{"compound": "ordered Hg0.25Mg0.75Te", "space_group": "#38", "method": "CHGNet 0.3.0 (machine-learned potential)", "remark": "without LO-TO splitting", "ω_max(Γ) [cm-1]": 176}
{"compound": "CuK2RbCsAs2", "space_group": "#160", "method": "MACE-MPA-0 (machine-learned potential)", "remark": "without LO-TO splitting", "ω_max(Γ) [cm-1]": 304}
{"compound": "Al4Ni5Si", "space_group": "#123", "method": "GGA-PBEsol", "remark": "without LO-TO splitting", "ω_max(Γ) [cm-1]": 368}
{"compound": "ZnPdRhAl", "space_group": "#216", "method": "r²SCAN", "remark": "without LO-TO splitting", "ω_max(Γ) [cm-1]": 282}
{"compound": "In2SeI4", "space_group": "#139", "method": "PET-OMat-S (machine-learned potential)", "remark": "without LO-TO splitting", "ω_max(Γ) [cm-1]": 137}
{"compound": "Hg3PbMg2Se3Te3", "space_group": "#8", "method": "r²SCAN", "remark": "without LO-TO splitting", "ω_max(Γ) [cm-1]": 275}
{"compound": "Al2InW", "space_group": "#139", "method": "GGA-PBEsol", "remark": "without LO-TO splitting", "ω_max(Γ) [cm-1]": 312}
{"compound": "SnBrI", "space_group": "#12", "system": "cell parameters taken from PbBrI", "method": "rVV10", "remark": "without LO-TO splitting", "ω_max(Γ) [cm-1]": 130}